Calculated properties

Formula & System & Functional & Result \\
\hline
Al1 N1 & Hf at the Al position complexed with Ca at the Al position, charge -1, spin 1/2, about C1 symmetry, nucleus: Ca with 4 N at 2.19 to 2.24 Å, part of the defect, 3.11 Å from the atom with the most spin & HSE & eQV_zz/h for ⁴³Ca 1.39 MHz; η 0.62; local spin population from Voronoi analysis 0.051 electrons; s-orbital spin population in the atom's PAW sphere 0.001 electrons; integrated p spin density inside the atomic PAW sphere 0.001 electrons; d-orbital spin population in the atom's PAW sphere 0.022 electrons \\
β-Ga$_2$O$_3$ & O vacancy defect complexed with Ca at the Ga position, charge +2, spin 1/2, on the Ga site with 4 O at a mean 1.84 Å and the O site with 3 Ga at a mean 1.91 Å, about C1 symmetry, nucleus: Ca with 5 O at 2.10 to 2.71 Å, part of the defect, 2.34 Å from the atom with the most spin & PBEsol on HSE06 geometries & eQV_zz/h for ⁴³Ca 3.34 MHz; local spin population from Voronoi analysis -0.003 electrons \\